Computed values

carbon substituting for oxygen together with added hydrogen near the amorphous Al2O3/amorphous In3GaZn2O8 interface, 5.3 Å into the amorphous In3GaZn2O8 from interface 1 / HSE (remark: one site in one model; its depth differs with its charge) / net spin moment, q = +4 1 Bohr magnetons / Hirshfeld spin population of the most spin-polarized atom, C, charge state +4 0.30 Bohr magnetons
Sn migration along the N-terminated Cu(111)/TiN(111) coincidence interface, matched at 4:3 surface cells, rotated by 30°, TiN strained by -2.4% and -2.4% / RPBE (remark: the same calculation in r2SCAN missed its lab check; an idealized interface) / Ea along [-101], with any defect formation energy included 0.76 eV / Ea along [1-21], with any defect formation energy included 0.76 eV / activation energy difference relative to bulk diffusion, along the easiest direction -0.70 eV / activation energy of the triple product sδD_gb minus that of bulk diffusion (easiest direction) -0.85 eV
near-interfacial In DB backed by one O and two P in the Al2O3/InP(001) heterostructure (In-terminated substrate), 0.5 Å into the InP from interface 1, the upper cation-terminated (001) face of InP against Al2O3, total charge 0, reaction: In• + HCl → In-Cl + H / r2SCAN+rVV10 (remark: one path at one site in one model; the released atom ends up bonded, not free; a higher saddle may be missing; not checked against measurements) / activation barrier in the forward direction 0.62 eV
hydroxyl-terminated bixbyite In2O3(111) with 3.4 bridging OH groups per square nanometer, surface O atom (bonded to H and In, and to In of the adsorbate; 0.8 Å above the adsorbate-free surface's top heavy atom) beside the adsorbed product of the step O-InMe2* + H2O2 → O-InMe(OMe)* + H2O (earlier: InMe3 binds at O-H and loses Me as CH4), coverage 0.56 per nm² / r2SCAN on r2SCAN+rVV10 geometries (remark: the product may have lower forms) / ground-state q_Bader(O) -1.27 e / Bader charge on O in the core-hole state, including the charge of the hole -0.81 e
clean tetragonal W2N(001) with the β-Mo2N structure, ordered monolayer of the amine C8H19N (R-NH2 → RNH2*, R = octyl), 3.64 molecules per nm², 2 per cell / r2SCAN+rVV10 on rev-vdW-DF2 geometries (remark: not checked against measurements) / substrate work function before coating 3.92 eV
w-aluminum nitride, C_N–Ge_Al center, charge -1, spin 1/2, about Cs symmetry, nucleus: Al with 4 N at 1.86 to 1.92 Å, 3.15 Å from the atom with the most spin / HSE (remark: this charge is never the stable one; the isotropic part lacks core polarization) / ²⁷Al principal hyperfine constant Aii (smallest in magnitude) 12.9 MHz / aluminum-27 A-tensor principal value ranked second by magnitude 13.0 MHz / largest-magnitude principal component of A(²⁷Al) 18.1 MHz
amorphous SiO2 with 1.4 free OH per nm², etch step (*O)SiF3 + HF(g) + H2O(g) → *OH + H2O(g) + SiF4(g) (HF breaking the last Si-O back bond, with H2O as the proton's relay; once the site has reacted with 2 HF), at the Si that starts bonded to F at 1.56, F at 1.57, F at 1.58 and O at 1.59 Å, whose 1.59 Å bond breaks, 1.45 nm² cell / transition-state theory on HSE06-D3(BJ)//r2SCAN+rVV10 with a ωB97M-V cluster correction (remark: r2SCAN+rVV10 missed its lab check on barriers; one patch of a glass that a learned potential made; one site of one small amorphous model; the products lie above the transition state; the surface is metastable, as it has a lower form) / log10(k/s⁻¹) for barrier crossing from the adsorbed state at 25 °C 3.7 / log10(k/s⁻¹) for barrier crossing from the adsorbed state at 250 °C 6.8 / log10(k/s⁻¹) for barrier crossing from the adsorbed state at 600 °C 8.5
Zr atom inserted into amorphous Si3N4, charge 0, mean over cells' lowest sites / r²SCAN (remark: not checked against measurements; a learned potential made the glass; the guest binds to a flaw of the glass in some cells) / formation energy in the Zr-rich limit (bulk Zr reference) -0.51 eV / insertion energy relative to an isolated Zr atom -6.18 eV
I on Se's site in free-standing monolayer 1T-PtSe2 / HSE (remark: a charge is only barely stable; such values missed their lab check) / (1-/0) thermodynamic transition level above the valence band edge 1.86 eV / (1-/0) thermodynamic transition level below the conduction band edge 0.12 eV / position of the 0/-1 defect transition level relative to E_vac -4.28 eV
hydroxylated monoclinic HfO2(-111), with 2.3 terminal OH, 2.3 bridging OH and 2.3 H2O per nm², one impact of a neutral 25 eV Ar atom, incident along the normal, aimed at a point 0.1 Å from the highest Hf atom, on a line that passes 1.78 Å from O 1.0 Å below the top and 0.10 Å from Hf 2.1 Å below the top, slab at 0 K, at the moment of the greatest force on the projectile / r2SCAN molecular dynamics (remark: one trajectory, not a mean) / force acting on the projectile 71.9 eV/Å / internuclear distance between the projectile and the closest Hf atom 1.58 angstrom / depth of the incident particle beneath the highest host atom (negative when above) 0.57 angstrom
Mg/Ti co-substituted wurtzite AlN with cation-site fractions of 16.7% Mg and 16.7% Ti, (0001) film at -1% biaxial strain, one quasi-random Al32Mg8Ti8N48 cell, uniform polarization reversal through the layered hexagonal structure / r²SCAN (remark: not checked against measurements) / polarization reversal barrier 335.3 meV per formula unit / ΔE(reversed − initial), same dopant site occupancy -0.9 meV per formula unit / spontaneous polarization Ps (half the switched charge along c) 129.7 μC/cm2
bare hexagonal La2O3(0001), band of the torsion of CH3 bonded to N (mixed with the skeletal bend at N bonded to two C and two La; one mode per cell) at the reacting site after the step SiMe3(NMe2) → SiMe3* + NMe2*, 1.2 nm² cell / GGA-PBEsol (remark: not checked against measurements; the product may have lower forms; less sure, as it couples to atoms that were held; rough, from few k-points) / IR intensity per cell summed over both in-plane directions 110 km/mol
anatase titanium dioxide, Ni_Ti, charge -1, spin 1/2, about D2d symmetry, nucleus: Ni with 6 O at 1.85 to 1.99 Å, part of the defect and with the most spin / DD-PBE0 on HSE06 geometries (remark: not checked against measurements) / CQ(⁶¹Ni) 32.4 MHz
adsorbate-free Ir(111), C atom (in C4H12N2Ti; bonded to 3 H and N; one of 4 alike) of the adsorbed product of the step Ti(NMe2)3* → Ti(NMe2)2* + NMe2* (earlier: Ti(NMe2)4 dissociates at its bond to NMe2), coverage 0.98 per nm² / r2SCAN on r2SCAN+rVV10 geometries (remark: the product may have lower forms) / ground-state q_Bader(C) 0.30 e / Bader charge on C in the core-hole state, including the charge of the hole -0.80 e / ΔN_Bader of the adsorbate (core-hole state minus ground state, overestimates charge transfer) 0.66 / range of initial-state C 1s core-level shifts among like atoms (max − min) 0.47 eV
AuAl2 (Fm-3m), Hf migration by the vacancy mechanism, on Al's site, paired with a vacancy of Al, rich limits set by the pure elements or spontaneous vacancies, ignoring other compounds / optB86b-vdW on r2SCAN geometries (remark: the same calculation in r2SCAN missed its lab check; diffusion in real samples may be far faster) / diffusion activation energy at the equilibrium vacancy concentration under Au-rich conditions 1.90 eV / diffusion activation energy at the equilibrium vacancy concentration under Al-rich conditions 2.56 eV
NH3* dissociation to NH2* and H* on the Rh(211) surface at a Cp precoverage of 1.7 nm⁻², 1.78 nm² cell / RPBE//rev-vdW-DF2 (remark: the search may have missed a lower arrangement of the layer; any barrier to entering the layer is left out) / saddle-point energy with respect to the gaseous reactant 0.43 eV
alpha-gallium nitride, P_N–F_i center, charge +1, Cs symmetry, local vibrational mode: the 3rd highest of 4, an asymmetric Ga-P-Ga stretch, in a phonon gap / RPBE at r2SCAN's lattice (remark: its lab check passed, but had no case like this) / vibrational frequency in the harmonic approximation 461 cm-1
amorphous gallium-zinc oxide (2:1 Ga:Zn), O atom (neighbours Ga at 1.83 Å (which has 4 O), Ga at 1.84 Å (4 O), Zn at 1.94 Å (4 O); 2.25 Å from the defect) at an O vacancy (charge 0; the missing O was bonded to 2 Ga and 1 Zn; nearest metals Ga at 1.4 Å, Ga at 1.7 Å, Zn at 2.3 Å, Ga at 3.1 Å and Ga at 3.1 Å) / r²SCAN (remark: such values missed their lab check; a learned potential made the glass) / NQCC C_Q for ¹⁷O 5.65 MHz / quadrupolar asymmetry parameter ηQ 0.47
beta-silicon nitride (P63/m), Ti_Si–V_N center, in its lowest form at each charge / r²SCAN (remark: not checked against measurements) / V_rel (q = 0) 1.7 Å³
reaction of Si(OH)3(OGa(OH)2(H2O)) with H2O2 in water to yield Ga(OH)2(OOH)(H2O) and Si(OH)4, undissociated molecules at 1 mol/L in pure water, no explicit solvent / ωB97M-V/SMD//B3LYP-D4 (remark: checked against only a few measurements) / change in Gibbs energy on reaction at 25 °C 21.2 kJ/mol / electronic energy of reaction 34.9 kJ/mol
N6 Ta5 (P63/mcm), H hopping between interstitial positions, no tunneling, in the fastest direction, along [001] / r2SCAN + harmonic transition-state theory (remark: not checked against measurements; the real crystal is probably full of vacancies, unlike this ideal one; most of the impurity would be trapped at vacancies, so a measured diffusivity would be lower) / base-10 logarithm of the diffusivity D (m²/s) at 100 °C -28.4 / base-10 logarithm of the diffusivity D (m²/s) at 400 °C -18.3 / base-10 logarithm of the diffusivity D (m²/s) at 800 °C -13.6 / Arrhenius activation energy Ea of diffusion at 400 °C 1.69 eV / log10 D0 (D0 in m²/s, T = 400 °C) -5.7
VP2 (vanadium diphosphide) (C2/m), r2SCAN structure, axes b < c < a / r2SCAN + Boltzmann transport with a constant mean free path (remark: this method missed its lab check; a component's sign depends on the scattering that is assumed; the bands' parts of the mean Hall coefficient nearly cancel, so unequal scattering could change even its sign) / directionally averaged low-field Hall coefficient R0 at T = 295 K -4.48 ×10⁻¹⁰ m³/C
monoclinic arsenic triselenide, I_Se, on the 4e site with 2 As neighbours at a mean 2.43 Å / DD-RSH-CAM (remark: a charge may not be stable; a further charge may be stable; this method missed its lab check) / highest stable defect charge state 1 e / lower limit of the stable charge states -1 e
Nb substituting for one Pd atom at a depth of 3.9 Å in Pd(100) / r2SCAN+rVV10 on rescaled rev-vdW-DF2 geometries (remark: the same calculation in rev-vdW-DF2 missed its lab check on pure metals) / Nb_Pd defect formation energy with chemical potentials from solid Nb and solid Pd -2.98 eV